barium scandium sulfide (Ba3Sc2S6) in I4/mmm, no. 139 was studied in HSE06+SOC, where its 900 K intrinsic carrier concentration equals 5.4e+14 cm^-3. Sr3Ge2N2 in P2_1/m, no. 11 was studied in HSE06+SOC, where its 300 K intrinsic carrier concentration equals 3.6e+21 cm^-3, its 600 K intrinsic carrier concentration equals 3.6e+21 cm^-3 and its 900 K intrinsic carrier concentration equals 3.6e+21 cm^-3. Within r2SCAN+SOC, bismuth scandium sulfide (BiScS3) in P2_1/m, no. 11 (remark: The undoped crystal's own electrons and holes change the coefficient by 10 μV/K or more up to 10¹⁸ per cm³ at 900 K, and the second set's often at heavier doping and lower temperature too. Those values hang on the gap, and on giving electrons and holes the same relaxation time. r2SCAN usually makes a gap too narrow. HSE06 gives these bands a gap of 1.39 eV) is found to have a 600 K intrinsic carrier concentration of 4.2e+15 cm^-3 and a 900 K intrinsic carrier concentration of 2.4e+17 cm^-3. Within HSE06+SOC, MoBaON2 in C222_1, no. 20 is found to have a 900 K intrinsic carrier concentration of 2.8e+15 cm^-3. CuYSrTe2S in Cmcm, no. 63 was studied in HSE06+SOC, where its 600 K intrinsic carrier concentration equals 1.1e+15 cm^-3 and its 900 K intrinsic carrier concentration equals 6.7e+16 cm^-3. Within r2SCAN+SOC, TiP-type HfAs (remark: The undoped crystal's own electrons and holes change the coefficient by 10 μV/K or more up to 10²¹ per cm³ at 300 K, up to 10²¹ at 600 K and up to 10²¹ at 900 K, and the second set's often at heavier doping and lower temperature too. Those values, of which some even have their sign reversed, hang on the overlap, and on giving electrons and holes the same relaxation time. r2SCAN can close a real gap. HSE06 gives these bands no gap) is found to have a 300 K intrinsic carrier concentration of 8.8e+20 cm^-3, a 600 K intrinsic carrier concentration of 9.9e+20 cm^-3 and a 900 K intrinsic carrier concentration of 1.1e+21 cm^-3. Within HSE06+SOC, Bi2Te3-type indium sesquitelluride in R-3m, no. 166 is found to have a 300 K intrinsic carrier concentration of 6.4e+20 cm^-3, a 600 K intrinsic carrier concentration of 6.6e+20 cm^-3 and a 900 K intrinsic carrier concentration of 7e+20 cm^-3. dysprosium molybdenum boride (DyMoB4) in Pbam, no. 55 was studied in r2SCAN+SOC (remark: The undoped crystal's own electrons and holes change the coefficient by 10 μV/K or more up to 10¹⁸ per cm³ at 300 K, up to 10¹⁹ at 600 K and up to 10²⁰ at 900 K, and the second set's often at heavier doping and lower temperature too. Those values, of which some even have their sign reversed, hang on the gap, and on giving electrons and holes the same relaxation time. r2SCAN usually makes a gap too narrow. In the DFT code and without spin-orbit coupling, HSE06 gives these bands a gap of 0.49 eV), where its 300 K intrinsic carrier concentration equals 1.5e+17 cm^-3, its 600 K intrinsic carrier concentration equals 1e+19 cm^-3 and its 900 K intrinsic carrier concentration equals 5.6e+19 cm^-3.